With PET-OMat-S (machine-learned potential), we obtain for ordered Ba2Zn0.5Cd0.5As2 in Cm, no. 8 (remark: doubtful: this method may have relaxed the cell to another structure than the given one; without LO-TO splitting) a highest Γ-point phonon frequency of 177 cm^-1.
Calculations on RbTaF6 (rubidium hexafluorotantalate) in Fm-3m, no. 225 (uniaxial strain ε = +1% along [111]) with DFT (r2SCAN) yield a unit-cell parameter a of 9.440 Å, a density ρ of 3.004 g/cc, an average nearest-neighbor distance of 2.020 Å, a minimum first-shell distance around F of 1.907 Å, a maximum first-shell bond length around fluorine of 1.907 Å and an average lateral strain of -0.467 %.
With DFT (PBEsol), we obtain for NaBiSn2O6 in R3 a θ_D from elastic constants of 419.5 K.
Calculations on BeGeAs2 in I-42d, no. 122 with DFT (r2SCAN) yield a theoretical band gap E_g of 0.92 eV.
With DFT (r2SCAN), we obtain for ordered LiGaSe1.5S0.5 in C2, no. 5 an average volume per atom of 22.5 Å3/atom.
With r2SCAN+SOC, we obtain for Mg2SiSe4 in I-42m (remark: doubtful) an electron effective mass of 0.90 m₀.
Calculations on BaWSe4 in I4_1/amd, no. 141 (under biaxial strain of -1% in the (001) plane) with SCAN+rVV10 yield a theoretical band gap E_g of 1.19 eV.
With rSCAN, we obtain for AlCu3 in P4/mmm, no. 123 a formation enthalpy of -0.18 eV per atom. As measured, AlCu3 (phase not stated) has a formation enthalpy of -16.8 kcal/mol (298 K).
With r2SCAN+rVV10, we obtain for ZnSn2 in Fm-3m, no. 225 (remark: doubtful: the k-mesh, or the interpolation on it, may be too coarse) a density of states within about 0.2 eV of the Fermi energy of 0.152 states/eV per atom and a ⟨v_F⟩ of 7.066 10⁵ m/s.
Calculations on 3R-copper indium oxide with PET-OMat-S (machine-learned potential) yield a frequency of the lowest Γ-point optical mode (negative values denote imaginary frequencies) of 126.6 cm^-1.
Calculations on In3AlSb2As2 in R3m (+2.4% biaxial strain in the (0001) plane, other dimensions held) with DFT (PBEsol) (remark: without LO-TO splitting) yield a highest Γ-point phonon frequency of 325 cm^-1.
With DFT (LDA), we obtain for ordered ZnS0.25Se0.75 in P-43m, no. 215 (P = 4 GPa) an average volume per atom of 19.7 Å3/atom.
Calculations on stannite Cu2CdSnSe4 in I-42m with DFT (PBEsol) yield a stiffness matrix element C44 of 29.48 GPa, a Voigt-Reuss-Hill Poisson ratio ν_VRH of 0.347, a longitudinal sound velocity v_l (polycrystalline) of 3.953 km s⁻¹, a polycrystalline shear wave velocity of 1.915 km s⁻¹ and a θ_D from elastic constants of 221.9 K.
With PET-OMat-S (machine-learned potential), we obtain for K2Al2P2S in C2/m, no. 12 a formation enthalpy of -0.81 eV per atom.
Calculations on NbWSe2Te2 in P3m1, no. 156 with rVV10 yield a density of states within about 0.2 eV of the Fermi energy of 0.584 states/eV per atom, a G_VRH of 21.22 GPa, a polycrystalline Young's modulus (Hill) of 54.62 GPa, a stiffness matrix element C11 of 122.9 GPa, a stiffness matrix element C12 of 33.76 GPa and a stiffness matrix element C13 of 13.84 GPa.
With WC, we obtain for NaInS2 in P-3m1, no. 164 a θ_D from elastic constants of 310.9 K.
With DFT (r2SCAN), we obtain for KZn2Cd2As3 in R-3m, no. 166 a formation enthalpy of -0.32 eV per atom.
With RS-DDH, we obtain for Cs2HgBr3Cl in Cm a theoretical band gap E_g of 4.40 eV.
With DFT (PBEsol), we obtain for ordered Sc0.5Al0.5N in Pmc2_1, no. 26 (uniaxial strain ε = -0.75% along [010]) (remark: without LO-TO splitting) a highest Γ-point phonon frequency of 744 cm^-1.
Calculations on PdIn2 in Fm-3m, no. 225 with DFT (LDA) yield a formation enthalpy of -0.44 eV per atom.
Calculations on MgZnHg4Se4Te2 in Cm, no. 8 with r2SCAN+D3(BJ)-ATM+SOC yield an average volume per atom of 29.0 Å3/atom.
Calculations on Li2SnN2 in P-3m1, no. 164 with GW (G0W0 from PBE) yield a theoretical band gap E_g of 2.92 eV.
With DFT (r2SCAN), we obtain for CsRbCaFI3 in Imm2, no. 44 an orientationally averaged effective hole mass (harmonic average) of 1.067 m₀.
Calculations on CoNiZnSn in F-43m with hybrid DFT (HSE06) (remark: doubtful) yield an average volume per atom of 14.0 Å3/atom.
Calculations on LaInTe2 in Amm2, no. 38 with PET-OMAD-S (machine-learned potential) (remark: without LO-TO splitting) yield a highest Γ-point phonon frequency of 146 cm^-1.
With PET-MAD-S 1.6 (machine-learned potential), we obtain for KAuH2 in R-3m, no. 166 (remark: doubtful: it relaxed to a cell whose proportions differ from the given one's by over 8%) an average volume per atom of 21.1 Å3/atom.
With CHGNet 0.3.0 (machine-learned potential), we obtain for Mn in R-3m (at 10 GPa) a frequency of the lowest Γ-point optical mode (negative values denote imaginary frequencies) of 66.76 cm^-1.
With DFT (PBEsol), we obtain for PbB2ZrSO5 in P1, no. 1 (remark: doubtful) an electron effective mass of 1.45 m₀.
With DD-RSH-CAM, we obtain for CaAg2GeS4 in I222, no. 23 (uniaxial strain ε = +1.5% along [100]) a theoretical band gap E_g of 1.69 eV.
With DFT (PBEsol), we obtain for ZnIn2SiN4 in I-42m a theoretical minimum vertical band gap of 1.096 eV.
With DFT (LDA), we obtain for Ta3Pt in Pm-3n, no. 223 a density of states within about 0.2 eV of the Fermi energy of 1.206 states/eV per atom, a G_VRH of 103.7 GPa, a polycrystalline Young's modulus (Hill) of 273.7 GPa, a stiffness matrix element C11 of 478.5 GPa, a stiffness matrix element C12 of 140.8 GPa and a stiffness matrix element C44 of 73.99 GPa.
With DFT (r2SCAN), we obtain for NiTeSe in P3m1, no. 156 (in the unit cell of PdTeSe) an electron-phonon resistivity at 300 K of 39.9 μΩ-cm.